Calculated properties

With r2SCAN+rVV10, we obtain for MnFe₂B₄ in Immm, orthorhombic (spin polarization neglected) an incompressibility of 322 GPa.
With r2SCAN meta-GGA, we obtain for NiBe₄Al in F4̄3m, cubic an incompressibility of 149 GPa.